DFT results

Within r²SCAN+rVV10, RbNaAsH [P3m1, trigonal] is found to have a magnetic moment of 0.0 μB per atom.

HgCdSi2As4 [I-4, tetragonal] was studied in HSE06 hybrid DFT, where its magnetic moment equals 0.0 μB per atom.